Calculations on niobium substituting for magnesium (Nb_Mg) in ordered Mg₀.₇₅Cd₀.₂₅Te (P-43m, no. 215) (ordered alloy, chemical potentials referenced to the elemental phases) with r2SCAN+rVV10 with HSE06 band edges (remark: not checked against measurements) yield a formation energy ΔE_f with the Fermi level at the center of the bandgap of 2.90 eV and an energetically most favorable charge state, Fermi level halfway between VBM and CBM of 1 e.

Calculations on diffusion of the pair of substitutional S and a vacancy on Ru sites along the Σ3 (111)[1-10] symmetric tilt grain boundary in CsCl-type RuAl with DFT-PBEsol (remark: not checked against measurements) yield a barrier height for diffusive migration along [1-10] of 2.30 eV and a barrier height for diffusive migration along [11-2] of 2.30 eV.

Calculations on the band of the skeletal bend at Hf bonded to six O (mixed with the skeletal bend at Mo bonded to Cl and five O; Mo-O stretch of O bonded to two Hf and Mo; one mode per cell) at the reacting site after the step O-H* + MoO2Cl2 → O-MoO2Cl* + HCl on hydroxylated m-HfO₂(001) with 7.6 bridging OH/nm² (cell area 1.1 nm²) with rev-vdW-DF2 (remark: such values missed their lab check in r2SCAN+rVV10; the product may have lower forms; less sure, as it couples to atoms that were held) yield a harmonic frequency of 614 cm⁻¹.

Calculations on Rh substituting for Ta in amorphous Ta₅₀N₃₂O₁₈ (mean value over the sites sampled) with PBEsol on r2SCAN geometries (remark: not checked against measurements; a learned potential made the glass; only 1 site gave a value; sites were chosen for an easy hop of the host's atom) yield a difference in vacancy-mediated diffusion activation energy from Ta self-diffusion, taken as barrier difference less vacancy binding energy of 0.58 eV.

Calculations on Sb cluster with 4 atoms on Cu(100) (lowest-energy 2D structure, lying flat) with r2SCAN+rVV10 yield a shortest Sb-Sb distance in the cluster of 2.90 Å, a d_min to surface Cu of 2.56 Å, a sum of the Bader charges of the cluster atoms of 0.15 e, a net spin magnetisation of the cluster by Hirshfeld partitioning of 0.0 Bohr magnetons and a cluster–support adhesion energy, E_adh (gas-phase cluster fixed in the adsorbed geometry as reference, positive for binding) of 10.74 eV.

With DFT-r2SCAN, we obtain for a Ga atom (bonded to 4 O; 3.95 Å from the defect) at an O vacancy (charge 0; the missing O was bonded to 2 Ga; nearest metals Ga at 1.4 Å, Ga at 1.6 Å, Ga at 2.7 Å, Ga at 3.6 Å and Ga at 3.6 Å) in amorphous Ga₂O₃ (remark: such values missed their lab check; a learned potential made the glass) a ⁷¹Ga quadrupole coupling constant (C_Q) of -16.6 MHz and a η (EFG) of 0.47.

With DFT-r2SCAN, we obtain for the F-N pair (F off-centre on a vacant Ru site and interstitial N) in Ru (P63/mmc) (96-site supercell, 3.54 Å apart, sharing no host neighbours, F beside 3 Ru, N beside 6 Ru) (remark: not checked against measurements; may include binding to the vacancy beside F; the interaction reaches far, so further shells and periodic images may matter) a binding energy (positive for attraction) of 0.390 eV.

With PBEsol ΔSCF on r2SCAN+rVV10 geometries, we obtain for a surface Y atom (bonded to 5 O, and to Cl of the adsorbate; 1.2 Å below the adsorbate-free surface's top heavy atom) beside reacted MoO2Cl2 (split into ClMoO2 (on O and Y) and Cl (on Y)) on OH-terminated bixbyite Y₂O₃(111) with a bridging OH density of 3.1 nm⁻² (adsorbed at an areal density of 0.52/nm²) (remark: its lab check passed, but had no case like this; its calibration, in a metal, may not carry over; other products may be lower; less sure for a transition metal in a compound) an Y 3d5/2 BE (vs. E_vac of the adsorbate-free surface, one-point calibration to experiment) of 159.96 eV.

Calculations on copper substituted on an Mo site at the coincidence interface of tetragonal MoSi₂(110) with titanium(0001) (areal solute density 1/0.71 nm⁻², commensurate 4:9 surface cells, θ = 0.1°, ε(Ti) = 2.8%, 2.5%) with RPBE (remark: not checked against measurements; an idealized interface, with no sites tried inside the Ti) yield a minimum segregation energy over all sites, relative to a substitutional site in bulk MoSi₂ (negative if bound) of -2.28 eV.

With PBEsol on HSE06 geometries, we obtain for the phosphorus-magnesium pair (P_C–Mg_Si) in 4H-silicon carbide (P6₃mc, no. 186) (4H polytype, charge +2, spin 3/2, on the quasi-cubic site of C and the quasi-cubic site of Si, about C3v symmetry, nucleus: Si with 4 C at 1.85 to 1.88 Å, 1.85 Å from the atom with the most spin, mean of 6 alike) a N↑ − N↓ in the atom's Voronoi cell of 0.007 electrons.

With HSE06-D3(BJ)//r2SCAN+rVV10, we obtain for the reaction GeH3SiH3(g) + H* → GeH3* + SiH4(g) (exchange with a surface group; the molecule's Ge atom gives one of its own H atoms to the leaving group, and takes the surface's) at a surface Ge atom on Ge(111) surface covered with adsorbed hydrogen (1.25 nm² surface cell) (remark: not checked against measurements) an adsorption energy before reaction (negative if bound) of -0.36 eV, an energy change on going from the separated reactants to the separated products of -0.53 eV, an energy change from separated reactants to products still adsorbed on the surface of -0.74 eV and an E_des (product) of 0.21 eV.

Calculations on the gas-phase protolysis W(CH3O)Cl5 + CH3OH → W(CH3O)2Cl4 + HCl with ωB97X-D3(BJ) yield a 298 K reaction entropy at 1 bar of -32.1 J/(mol K) and a ΔZPE of reaction of -7.8 kJ/mol.